{"compound": "gaseous MnH(CO)", "system": "name: carbonylhydridomanganese", "method": "CCSD(T)//ωB97X-D3(BJ)", "remark": "not checked against measurements; spin-contaminated", "vertical IE [eV]": 7.05, "adiabatic ionization energy (AIE) [eV]": 6.52, "vertical electron affinity [eV]": 0.63, "adiabatic electron affinity [eV]": 0.70, "vertical detachment energy (VDE) of the anion [eV]": 0.69}
{"compound": "gaseous InMe3(NH3)", "system": "name: amminetrimethylindium", "method": "ωB97M-V//ωB97X-D3(BJ)", "remark": "not checked against measurements", "vertical IE [eV]": 8.48, "adiabatic ionization energy (AIE) [eV]": 7.48}
{"compound": "gaseous TiCpBr3", "system": "name: tribromo(cyclopentadienyl)titanium", "method": "ωB97M-V//ωB97X-D3(BJ)", "remark": "not checked against measurements", "vertical IE [eV]": 9.41, "adiabatic ionization energy (AIE) [eV]": 9.24, "vertical electron affinity [eV]": 2.14, "adiabatic electron affinity [eV]": 2.64, "vertical detachment energy (VDE) of the anion [eV]": 2.89}
{"compound": "gaseous SiH3(hfac)", "system": "name: (hexafluoroacetylacetonato)silane", "method": "PBE0-D3(BJ)//ωB97X-D3(BJ)", "remark": "not checked against measurements", "vertical IE [eV]": 10.32, "adiabatic ionization energy (AIE) with the cation as a loose complex of fragments [eV]": 9.05, "vertical electron affinity [eV]": 1.27, "adiabatic electron affinity [eV]": 2.16, "vertical detachment energy (VDE) of the anion [eV]": 2.85}
{"compound": "gaseous Ru(CO)2(CNMe)", "system": "name: dicarbonyl(methyl isocyanide)ruthenium", "method": "B2GP-PLYP-D3(BJ)//ωB97X-D3(BJ)", "remark": "not checked against measurements", "vertical IE [eV]": 6.90, "adiabatic ionization energy (AIE) [eV]": 6.85, "vertical electron affinity [eV]": 0.91, "adiabatic electron affinity [eV]": 1.30, "vertical detachment energy (VDE) of the anion [eV]": 1.98}
{"compound": "gaseous ReO2Me", "system": "name: methyldioxorhenium", "method": "B2GP-PLYP-D3(BJ)//ωB97X-D3(BJ)", "vertical IE [eV]": 9.28}
{"compound": "gaseous Co(allyl)", "system": "name: (allyl)cobalt", "method": "CCSD(T)//ωB97X-D3(BJ)", "remark": "not checked against measurements", "vertical IE [eV]": 6.68, "adiabatic ionization energy (AIE) [eV]": 6.55, "vertical electron affinity [eV]": 0.80}
{"compound": "gaseous W(NO)", "system": "name: nitrosyltungsten", "method": "CCSD(T)//ωB97X-D3(BJ)", "remark": "not checked against measurements; a ground state's spin is unsure", "vertical IE [eV]": 8.11, "adiabatic ionization energy (AIE) [eV]": 8.06, "vertical electron affinity [eV]": 1.88, "adiabatic electron affinity [eV]": 1.96, "vertical detachment energy (VDE) of the anion [eV]": 1.96}